Formula & Symmetry & Case & Theory & Remark & Result & experiment \\
\hline
TiNbBi & P4/nmm & - & WC & doubtful: the average over energy may be far from the value at the Fermi level itself, and can even change the other way & near-Fermi-level density of states (DOS, window half-width ≈ 0.4 eV) 0.733 states/eV per atom & - \\
LaNiSnSi & Cmcm & - & LDA & - & near-Fermi-level density of states (DOS, window half-width ≈ 0.4 eV) 0.410 states/eV per atom & - \\
Ti$_{3}$Sn & Cmcm & - & r²SCAN & - & near-Fermi-level density of states (DOS, window half-width ≈ 0.4 eV) 1.028 states/eV per atom & - \\
CoSn$_{2}$ & I4/mcm & - & TASK & - & near-Fermi-level density of states (DOS, window half-width ≈ 0.4 eV) 0.490 states/eV per atom & - \\
TaNbMn$_{2}$Fe$_{2}$ & Imm2 & 1 + 1 superlattice & PBEsol & - & near-Fermi-level density of states (DOS, window half-width ≈ 0.4 eV) 1.408 states/eV per atom & - \\
FeIr$_{2}$Co & P4/mmm & - & PBEsol & - & near-Fermi-level density of states (DOS, window half-width ≈ 0.4 eV) 1.273 states/eV per atom; near-E$_{F}$ spin polarization 2.59 %; max. atomic spin moment m$_{s}$ 2.087 μB; orbital contribution to the magnetic moment of the most magnetic element 0.086 μB; Hill-averaged shear modulus G$_{H}$ 179.2 GPa; E$_{Hill}$ 445.3 GPa & - \\
HfV2P & Cmcm & - & r²SCAN & - & near-Fermi-level density of states (DOS, window half-width ≈ 0.4 eV) 0.511 states/eV per atom & - \\
CoPd$_{3}$ & I4/mmm & - & AM05 & - & near-Fermi-level density of states (DOS, window half-width ≈ 0.4 eV) 1.367 states/eV per atom; near-E$_{F}$ spin polarization -54.34 %; max. atomic spin moment m$_{s}$ 2.086 μB & CoPd3 (phase not stated): ordered moment = 1.92 μB (for Co, neutron diffraction) \\
rock salt ZrN & - & - & HSE03 & - & near-Fermi-level density of states (DOS, window half-width ≈ 0.4 eV) 0.285 states/eV per atom & - \\
Gd$_{2}$MoO$_{2}$ & I4/mmm & - & r²SCAN & - & near-Fermi-level density of states (DOS, window half-width ≈ 0.4 eV) 0.322 states/eV per atom; near-E$_{F}$ spin polarization -39.83 %; max. atomic spin moment m$_{s}$ 6.779 μB & - \\
HfTiPd$_{2}$Ni$_{2}$Al$_{2}$ & P$\bar{4}$m2 & 1 + 1 superlattice & TM & - & near-Fermi-level density of states (DOS, window half-width ≈ 0.4 eV) 0.664 states/eV per atom & - \\
PtPdGe & P4/nmm & - & PBEsol & - & near-Fermi-level density of states (DOS, window half-width ≈ 0.4 eV) 0.183 states/eV per atom & - \\
MgCdY$_{6}$Al$_{4}$ & P4/mmm & 1 + 1 superlattice & OFR2 & - & near-Fermi-level density of states (DOS, window half-width ≈ 0.4 eV) 0.565 states/eV per atom & - \\
MgTaAu$_{2}$ & P4/mmm & - & HSE06 & - & near-Fermi-level density of states (DOS, window half-width ≈ 0.4 eV) 0.440 states/eV per atom & - \\
Ta$_{4}$V$_{2}$FeRu & P4/mmm & 1 + 1 superlattice & r²SCAN & - & near-Fermi-level density of states (DOS, window half-width ≈ 0.4 eV) 0.685 states/eV per atom; near-E$_{F}$ spin polarization 7.10 %; max. atomic spin moment m$_{s}$ 1.491 μB & - \\
LaRh$_{2}$Si$_{2}$N & I4/mmm & - & optB88-vdW & - & near-Fermi-level density of states (DOS, window half-width ≈ 0.4 eV) 0.410 states/eV per atom & - \\
Ta5V5Ru2 & Pmmm & 1 + 1 superlattice & HSE06 & - & near-Fermi-level density of states (DOS, window half-width ≈ 0.4 eV) 0.728 states/eV per atom & - \\
Fe2SiSe & Cmcm & - & PBEsol & - & near-Fermi-level density of states (DOS, window half-width ≈ 0.4 eV) 0.894 states/eV per atom; near-E$_{F}$ spin polarization -28.97 %; max. atomic spin moment m$_{s}$ 1.204 μB & - \\
Zr$_{2}$Co$_{2}$Ni & Immm & - & MGGAC & - & near-Fermi-level density of states (DOS, window half-width ≈ 0.4 eV) 1.052 states/eV per atom & - \\
AlB$_{2}$ & P6/mmm & - & LDA (VWN) & - & near-Fermi-level density of states (DOS, window half-width ≈ 0.4 eV) 0.125 states/eV per atom & - \\
VRh & P4/mmm & - & HSE06 & - & near-Fermi-level density of states (DOS, window half-width ≈ 0.4 eV) 0.806 states/eV per atom & - \\
MnAlB & C2/m & - & AM05 & - & near-Fermi-level density of states (DOS, window half-width ≈ 0.4 eV) 0.354 states/eV per atom & - \\
TiPdAu & Cmmm & 1 + 1 superlattice & LDA & - & near-Fermi-level density of states (DOS, window half-width ≈ 0.4 eV) 0.571 states/eV per atom & - \\
TaMoV$_{2}$C$_{2}$ & Pm & - & AM05 & - & near-Fermi-level density of states (DOS, window half-width ≈ 0.4 eV) 0.552 states/eV per atom & - \\
Ta4WRu & P4/mmm & - & r²SCAN & - & near-Fermi-level density of states (DOS, window half-width ≈ 0.4 eV) 0.519 states/eV per atom & - \\
Ta$_{6}$RhSb & P$\bar{4}$m2 & 2 + 2 superlattice & PBEsol & - & near-Fermi-level density of states (DOS, window half-width ≈ 0.4 eV) 0.755 states/eV per atom & - \\
Co$_{8}$FeAg & P2/c & 2 + 2 superlattice & PBEsol & - & near-Fermi-level density of states (DOS, window half-width ≈ 0.4 eV) 1.038 states/eV per atom; near-E$_{F}$ spin polarization -64.59 %; max. atomic spin moment m$_{s}$ 2.577 μB & - \\
LuScCu$_{2}$Si$_{2}$ & P$\bar{3}$m1 & 1 + 1 superlattice & r²SCAN & - & near-Fermi-level density of states (DOS, window half-width ≈ 0.4 eV) 0.376 states/eV per atom & - \\
L12 TiAl$_{3}$ & Pm$\bar{3}$m & - & r²SCAN & - & near-Fermi-level density of states (DOS, window half-width ≈ 0.4 eV) 0.525 states/eV per atom & - \\
HfPdNiAl & F$\bar{4}$3m & - & PBEsol & - & near-Fermi-level density of states (DOS, window half-width ≈ 0.4 eV) 0.612 states/eV per atom & - \\
CdI2-type PdTe$_{2}$ & - & - & HSEsol & - & near-Fermi-level density of states (DOS, window half-width ≈ 0.4 eV) 0.408 states/eV per atom & - \\
Nb$_{5}$V$_{5}$Pd$_{2}$ & Pmmm & 1 + 1 superlattice & r²SCAN & - & near-Fermi-level density of states (DOS, window half-width ≈ 0.4 eV) 1.118 states/eV per atom & - \\